Calculated properties

| compound | symmetry | system | theory | remark | ΔE_sub [eV] |
|---|---|---|---|---|---|
| Tl2TeCl2Br4 | C2/m, no. 12 | Cd_Tl, 1 out of 8 | SevenNet-l3i5 (machine-learned potential) | - | 0.09 |
| Zn2WO4 | C2/c, no. 15 | P_O (3-fold site), 1 out of 16 | r2SCAN | - | 5.40 |
| La2Au3AgSi4 | P-4m2, no. 115 | Pd_Au (5-fold site), 1 out of 12 | r2SCAN | - | -0.84 |
| Ga5As3Se3 | Pmm2, no. 25 | S_As (site 1 of 2), 1 out of 12 | rVV10 | - | 0.00 |
| SrYAgSe3 | Cmcm, no. 63 | S_Se (5-fold site), 1 out of 18 | PBEsol | - | -0.21 |
| Ti3AlC | Pm-3m | Zn substituting for Al, 1 in 8 | PBEsol | - | 0.44 |
| wurtzite-stannite copper zinc silicon selenide | - | Fe_Zn, 1 out of 4 | HSE06 | - | 0.28 |
| CaIrPtSi2 | Cmme | Ru substituting for Ir, 1 in 6 | MACE-MPA-0 (machine-learned potential) | - | 0.45 |
| chromium aluminum carbide | R3m, no. 160 | Ti_Cr (site 2 of 2), 1 out of 14 | vdW-DF2 | doubtful: it includes the strain energy of another functional's geometry | -1.24 |
| CuSiO3 | Pmma | P substituting for O (2-fold site), 1 in 18 | MACE-MPA-0+D3(BJ) (machine-learned potential) | not the ground state | 5.05 |
| indium vanadate-V | - | Ge_In, 1 out of 4 | r2SCAN | - | 0.91 |
| CoPd3Ni4 | C2/m, no. 12 | Zn_Co, 1 out of 4 | r2SCAN | - | -0.72 |
| Cs3KS2 | P-4m2, no. 115 | Ba_Cs (site 2 of 3), 1 out of 12 | HSE06 | doubtful: it includes the strain energy of another functional's geometry | 0.10 |
| NbRhSi | Pnma | Au substituting for Rh, 1 in 8 | r2SCAN | - | 1.82 |
| CrZnSF5 | P1, no. 1 | Hg_Zn (4-fold site), 1 out of 4 | PBEsol | - | 2.00 |
| Mg2SiO4 | P-3m1 | B substituting for Si, 1 in 6 | PBEsol | - | 3.85 |